Simulation summary

1. wurtzite AlN with Zn on 16.7% of the cation sites and Ti on 16.7% of the cation sites, (0001) film at +1% biaxial strain, one quasi-random Al32Zn8Ti8N48 cell: HSE06 on r2SCAN+rVV10 geometries (remark: this method missed its lab check) calculated E<sub>gap</sub> (counting any defect levels) 2.55 eV